ordered CaGa$_{1.5}$Al$_{0.5}$ [#69] / r2SCAN / reflectance trough wavelength 480 nm / reflectivity at the bottom of the spectral dip 34 %
SbSe [Imm2] / r²SCAN+rVV10 / reflectance trough wavelength 660 nm / reflectivity at the bottom of the spectral dip 42 %
ScMn$_2$Ni$_9$ [#123] / r2SCAN / reflectance trough wavelength 720 nm / reflectivity at the bottom of the spectral dip 50 %
TlCa7Li2N2 [Cmmm] / r2SCAN / reflectance trough wavelength 410 nm / reflectivity at the bottom of the spectral dip 23 %